First-principles data

adsorbate-free Rh(111), surface Rh atom (bonded to H and 9 Rh; level with the adsorbate-free surface's top heavy atom; one of 4 alike) beside reacted SiH2(NMe2)2 (split into C4H12N2Si (on Rh) and 2 × H (on Rh)), 1.01 nm⁻² coverage | PBEsol ΔSCF on r2SCAN+rVV10 geometries (remark: its lab check passed, but had no case like this; other products may be lower) | core-level Rh 3d5/2 binding energy (from the Fermi level, calibrated to one measured line): 306.80 eV | core-level Rh 3d5/2 binding-energy shift (relative to the substrate's own line): -0.42 eV